DFT results

Crystal  Space group  System  Method  Remark  Result
RuRh8  -  film, in (100) orientation,, slab thickness ca. 8 Å, Miller indices {110} in the underlying cubic lattice, Ni substitution at the outermost Rh positions  HSE06  -  spin polarisation near the Fermi level -22.78 %; largest spin moment on one atom 1.628 μB
ReOF2  C2/m, no. 12  2D sheet, 1L nanosheet  r2SCAN  doubtful: it includes the strain energy of another functional's geometry  formation energy -1.98 eV per atom
Ga3Al3PSb5  Pmm2  Sn substituting for Sb (site 4 of 5), 1 in 10  mBEEF  doubtful  net spin moment of the cell 0.120 μB; largest spin moment on one atom 0.027 μB
MgFeIr2  Fm-3m, no. 225  (110) surface plane, 6.4 Å thick  PBEsol  -  mean distance to the nearest neighbour 2.537 Å; distance between the film's outermost nuclei 5.173 Å; shortest distance between two atoms 2.450 Å